With r2SCAN, we obtain for Na₂Cu₂TeO₆ [C2/m] a phonon contribution to the Helmholtz free energy (T = 50 K) of 63 meV per atom, a phonon contribution to the Helmholtz free energy (T = 100 K) of 61 meV per atom, a phonon contribution to the Helmholtz free energy (T = 200 K) of 52 meV per atom, a phonon contribution to the Helmholtz free energy (T = 298 K) of 35 meV per atom, a phonon contribution to the Helmholtz free energy (T = 600 K) of -54 meV per atom and a phonon contribution to the Helmholtz free energy (T = 1000 K) of -227 meV per atom.